{"compound": "amorphous HfO2 with 6.7 OH/nm²", "system": "reaction [C6H6N]* + Hf(NO3)4 → NO3* + [C6H6N]Hf(NO3)3 at a full inhibitor layer of aniline (bound by aniline + OH* → C6H6N* + H2O; 4.2 per nm²), 1.19 nm² cell", "method": "rev-vdW-DF2//r2SCAN+rVV10", "remark": "not checked against measurements; one patch of a glass that a learned potential made", "reaction energy (from the separated reactants to the adsorbed products) [eV]": -0.68, "reaction energy (from the separated reactants to the separated products) [eV]": 0.79}
{"compound": "amorphous SiO2 with 4.1 OH/nm²", "system": "reaction O-H* + Cu(hfac)2 → O-Cu(hfac)* + Hhfac (Cu(hfac)2 = bis(hexafluoroacetylacetonato)copper), 2.90 nm² cell", "method": "HSE06-D3(BJ)//r2SCAN+rVV10", "remark": "not checked against measurements; one patch of a glass that a learned potential made; the slab has a lower form", "reaction energy (from the separated reactants to the adsorbed products) [eV]": -0.35, "reaction energy (from the separated reactants to the separated products) [eV]": 0.10, "desorption energy of the gaseous product [eV]": 0.44}